Computed values

cubic TiNbCrMn (F-43m, No. 216) by DFT-r2SCAN -> net moment 0.4 μB/atom